DFT results

Task: estimate the r²SCAN+rVV10 result for a freestanding (111)-oriented HfO2 thin film 5 cation layers thick, cut from the ferroelectric orthorhombic Pca2_1 phase (P_s along c, 1 × (Cl⁻ on the + face, H⁺ on the − face) adsorbed per cell of area 45 Å²) (remark: not checked against measurements).
Answer: average M–O_2c bond length on the negative polar face 2.00 Å, mean Bader charge q_B of oxygen with 2 cation neighbours at the negatively polarised face -1.28 e, average M–O_3c bond length on the negative polar face 2.14 Å, mean Bader charge q_B of oxygen with 3 cation neighbours at the negatively polarised face -1.33 e, average M–O_4c bond length on the negative polar face 2.17 Å and mean Bader charge q_B of oxygen with 4 cation neighbours at the negatively polarised face -1.33 e

Task: estimate the r²SCAN+rVV10 result for a freestanding (010)-oriented ZrO2 thin film 7 cation layers thick, cut from the ferroelectric orthorhombic Pca2_1 phase (bulk polarization along c, pristine surfaces) (remark: not checked against measurements).
Answer: mean cation–O bond length for 2-coordinate O on the higher-vacuum-level side 2.05 Å, avg. O Bader charge (bound to 2 cations, higher-E_vac face) -1.27 e, mean cation–O bond length for 3-coordinate O on the higher-vacuum-level side 2.12 Å and avg. O Bader charge (bound to 3 cations, higher-E_vac face) -1.34 e

Q: What does r²SCAN+rVV10 give for a free-standing (001) film of 4 cation layers cut from tetragonal (P42/nmc) Hf0.5Zr0.5O2 (indexed on a 3.6 × 3.6 × 5.2 Å cell, Hf and Zr in alternate planes, bare) (remark: not checked against measurements; it may have no barrier to the lower form; only metastable)?
A: The mean cation–O bond length for 2-coordinate O at the surface is 2.02 Å, the avg. Bader charge of surface O (CN = 2) is -1.27 e, the mean cation–O bond length for 4-coordinate O at the surface is 2.25 Å and the avg. Bader charge of surface O (CN = 4) is -1.33 e.